{"formula": "MgSnO2", "case": "sheet", "xc": "revPBE+D3(BJ)", "remark": "doubtful", "ionization energy [eV]": 3.54}